amorphous indium gallium zinc oxide with an atomic ratio of In:Ga:Zn = 2:1:1, O atom (of a hydroxyl; neighbours In at 2.14 Å (which has 5 O), In at 2.35 Å (6 O), In at 2.41 Å (6 O); H at 0.976 Å; 0.98 Å from the defect) at interstitial H (charge -1; as a hydroxyl; nearest metals In at 2.4 Å, In at 2.6 Å, Zn at 2.6 Å, In at 2.6 Å and In at 3.3 Å); LAK on r2SCAN geometries (remark: such values missed their lab check; a learned potential made the glass; it may ionize in a larger cell; metals trap two of the electrons, and in HSE06 such forms are almost never as stable as charge +1); ¹⁷O quadrupolar coupling constant C_Q: -5.62 MHz; EFG tensor asymmetry: 0.59
amorphous InGaZnO4 of low density (5.24 g/cm³), O atom (bonded to 3 In and 1 Zn; 3.11 Å from the defect) at interstitial H (charge -1; as a hydroxyl; nearest metals Zn at 2.3 Å, Zn at 2.6 Å, In at 2.9 Å, In at 3.0 Å and In at 3.3 Å); r²SCAN (remark: such values missed their lab check; a learned potential made the glass; metals trap two of the electrons, and in HSE06 such forms are almost never as stable as charge +1); ¹⁷O quadrupolar coupling constant C_Q: -1.15 MHz; EFG tensor asymmetry: 0.65
amorphous In-Ga-Zn oxide (In:Ga:Zn = 1:2:1), O atom (bonded to 2 In and 2 Zn; 2.48 Å from the defect) at interstitial H (charge -1; as H on metal; nearest metals Zn at 1.8 Å, In at 1.9 Å, Zn at 2.8 Å, Ga at 3.0 Å and Zn at 3.2 Å); HSE06 on r2SCAN geometries (remark: such values missed their lab check; a learned potential made the glass; usually not the lowest form at this charge; includes a lasting rearrangement of the glass); ¹⁷O quadrupolar coupling constant C_Q: -2.01 MHz
amorphous indium-zinc oxide (1:1 In:Zn), O atom (bonded to 2 In and 2 Zn; 3.09 Å from the defect) at an O vacancy (charge +2; the missing O was bonded to 3 In; nearest metals In at 1.9 Å, In at 2.1 Å, In at 2.6 Å, Zn at 2.9 Å and Zn at 3.3 Å); HSE06 on r2SCAN geometries (remark: such values missed their lab check; a learned potential made the glass); ¹⁷O quadrupolar coupling constant C_Q: 3.32 MHz
amorphous indium gallium zinc oxide with an atomic ratio of In:Ga:Zn = 2:1:2, O atom (bonded to 1 Ga and 3 Zn; 3.83 Å from the defect) at interstitial H (charge +1; as a hydroxyl; nearest metals Ga at 2.3 Å, Ga at 2.3 Å, Zn at 2.7 Å, In at 2.8 Å and Zn at 3.0 Å); r²SCAN (remark: such values missed their lab check; a learned potential made the glass); ¹⁷O quadrupolar coupling constant C_Q: -1.30 MHz; EFG tensor asymmetry: 0.31
amorphous gallium-zinc oxide (2:1 Ga:Zn), O atom (bonded to 1 Ga and 2 Zn; 3.91 Å from the defect) at interstitial H (charge -1; as H on metal; nearest metals Zn at 1.6 Å, Zn at 1.7 Å, Zn at 2.4 Å, Zn at 2.8 Å and Ga at 3.5 Å); LAK on r2SCAN geometries (remark: such values missed their lab check; a learned potential made the glass; usually not the lowest form at this charge; includes a lasting rearrangement of the glass); ¹⁷O quadrupolar coupling constant C_Q: -3.44 MHz
amorphous Ga2O3, O atom (bonded to 4 Ga at 1.95 to 2.22 Å), no defects, quench #3; r²SCAN (remark: such values missed their lab check; a learned potential made the glass); ¹⁷O quadrupolar coupling constant C_Q: 4.51 MHz; EFG tensor asymmetry: 0.59
amorphous indium gallium zinc oxide with an atomic ratio of In:Ga:Zn = 1:3:6, O atom (bonded to 1 In, 1 Ga and 2 Zn; 2.61 Å from the defect) at an O vacancy holding two H (charge 0; as two H on metals; the missing O was bonded to 1 In, 1 Ga and 1 Zn; nearest metals Ga at 2.2 Å, Zn at 2.2 Å, In at 2.3 Å, Zn at 3.3 Å and Zn at 3.5 Å); r²SCAN (remark: such values missed their lab check; a learned potential made the glass); ¹⁷O quadrupolar coupling constant C_Q: 2.89 MHz; EFG tensor asymmetry: 0.72
amorphous indium gallium zinc oxide with an atomic ratio of In:Ga:Zn = 2:2:1, O atom (bonded to 2 In and 1 Ga; 3.69 Å from the defect) at interstitial H (charge -1; as H on metal; nearest metals Ga at 1.6 Å, In at 2.5 Å, Zn at 3.3 Å, Zn at 3.3 Å and In at 3.3 Å); LAK on r2SCAN geometries (remark: such values missed their lab check; a learned potential made the glass; usually not the lowest form at this charge; the sign means little, as η is near 1); ¹⁷O quadrupolar coupling constant C_Q: -4.18 MHz
amorphous indium gallium zinc oxide with an atomic ratio of In:Ga:Zn = 3:1:2, O atom (bonded to 2 In and 1 Ga at 1.85 to 2.22 Å), no defects, quench #7; HSE06 on r2SCAN geometries (remark: such values missed their lab check; a learned potential made the glass); ¹⁷O quadrupolar coupling constant C_Q: 5.08 MHz
amorphous indium gallium zinc oxide with an atomic ratio of In:Ga:Zn = 1:3:2, O atom (bonded to 2 Ga and 1 Zn; 3.88 Å from the defect) at interstitial H (charge +1; as a hydroxyl; nearest metals Ga at 2.3 Å, Zn at 2.4 Å, Zn at 2.7 Å, Zn at 2.7 Å and Ga at 3.2 Å); LAK on r2SCAN geometries (remark: such values missed their lab check; a learned potential made the glass); ¹⁷O quadrupolar coupling constant C_Q: 4.32 MHz
amorphous In2O3, O atom (bonded to 3 In at 2.05 to 2.11 Å), no defects, quench #1; HSE06 on r2SCAN geometries (remark: such values missed their lab check; a learned potential made the glass); ¹⁷O quadrupolar coupling constant C_Q: 4.65 MHz
amorphous indium-zinc oxide (1:5 In:Zn), O atom (bonded to 3 Zn; 3.93 Å from the defect) at interstitial H (charge -1; as H on metal; nearest metals Zn at 1.7 Å, Zn at 1.7 Å, In at 2.7 Å, In at 3.0 Å and Zn at 3.0 Å); HSE06 on r2SCAN geometries (remark: such values missed their lab check; a learned potential made the glass; usually not the lowest form at this charge); ¹⁷O quadrupolar coupling constant C_Q: 3.15 MHz
amorphous In-Ga-Zn oxide (In:Ga:Zn = 1:1:4), O atom (bonded to 1 In and 3 Zn; 2.77 Å from the defect) at interstitial H (charge -1; as a hydroxyl; nearest metals Zn at 2.5 Å, Zn at 2.6 Å, In at 2.7 Å, In at 2.8 Å and Zn at 2.9 Å); HSE06 on r2SCAN geometries (remark: such values missed their lab check; a learned potential made the glass; it may ionize in a larger cell; metals trap two of the electrons, and in HSE06 such forms are almost never as stable as charge +1); ¹⁷O quadrupolar coupling constant C_Q: 3.48 MHz
amorphous In-Zn oxide (In:Zn = 1:3), O atom (bonded to 1 In and 4 Zn; 2.64 Å from the defect) at an O vacancy holding one H (charge -1; as H on metal; the missing O was bonded to 2 In and 2 Zn; nearest metals Zn at 1.8 Å, In at 2.0 Å, In at 2.3 Å, Zn at 2.4 Å and Zn at 3.3 Å); r²SCAN (remark: such values missed their lab check; a learned potential made the glass; it may ionize in a larger cell; metals trap two of the electrons, and in HSE06 such forms are almost never as stable as charge +1); ¹⁷O quadrupolar coupling constant C_Q: -3.02 MHz; EFG tensor asymmetry: 0.80
amorphous indium gallium zinc oxide with an atomic ratio of In:Ga:Zn = 4:1:1, O atom (bonded to 1 In and 2 Ga; 2.47 Å from the defect) at an O vacancy holding one H (charge -1; as H on metal; the missing O was bonded to 1 In and 2 Ga; nearest metals Zn at 1.7 Å, In at 1.8 Å, In at 2.3 Å, In at 2.4 Å and Ga at 3.5 Å); LAK on r2SCAN geometries (remark: such values missed their lab check; a learned potential made the glass; metals trap two of the electrons, and in HSE06 such forms are almost never as stable as charge +1); ¹⁷O quadrupolar coupling constant C_Q: 4.33 MHz
amorphous In-Ga oxide (In:Ga = 1:2), O atom (bonded to 3 Ga; 3.92 Å from the defect) at interstitial H (charge +1; as a hydroxyl; nearest metals Ga at 2.4 Å, Ga at 2.5 Å, In at 2.6 Å, In at 2.9 Å and In at 3.1 Å); HSE06 on r2SCAN geometries (remark: such values missed their lab check; a learned potential made the glass); ¹⁷O quadrupolar coupling constant C_Q: 4.60 MHz
amorphous In-Ga-Zn oxide (In:Ga:Zn = 1:1:2), O atom (bonded to 1 In, 1 Ga and 1 Zn; 3.30 Å from the defect) at interstitial H (charge +1; as a hydroxyl; nearest metals Zn at 2.3 Å, In at 2.5 Å, Zn at 2.6 Å, In at 2.7 Å and Zn at 3.2 Å); LAK on r2SCAN geometries (remark: such values missed their lab check; a learned potential made the glass); ¹⁷O quadrupolar coupling constant C_Q: 4.06 MHz